Computed values

PBEsol predicts that BaSc$_2$La (P4/mmm) has a formation energy of 0.2 eV/atom.
r²SCAN+SOC predicts that Si$_3$Ge$_2$Sn (P3m1) has a formation energy of 0.1 eV/atom.
OFR2 gives Ag3Sc2Au2Zn (P-4m2) (remark: doubtful: it includes the strain energy of another functional's geometry) a formation energy of -0.4 eV/atom.
HSE06 predicts that ordered Si$_{0.375}$Ge$_{0.625}$ (Amm2) has a formation energy of 0.0 eV/atom.
HSE06 predicts that Zn$_2$PdNi (P4/mmm) has a formation energy of -0.5 eV/atom.
r²SCAN predicts that CO2 (C2) has a formation energy of -0.9 eV/atom.
optPBE-vdW gives Au$_2$MnZrSe$_4$ (Fmm2) a formation energy of -0.4 eV/atom.
LDA predicts that PdCu$_4$ (I4/m) has a formation energy of -0.1 eV/atom.
LAK predicts that BaSr$_2$SnN (P4/mmm) has a formation energy of -0.6 eV/atom.
OFR2 gives ZrTi$_2$O$_6$ (Cm) a formation energy of -3.3 eV/atom.
MS-B86bl predicts that YGaGe$_2$ (P4/mmm) has a formation energy of -0.5 eV/atom.
Measurements on SnSe2 (P-3m1) find a formation enthalpy of -124.7 kJ/mol (298 K). PBEsol+D3(BJ) predicts that 1T-SnSe$_2$ has a formation energy of -0.4 eV/atom.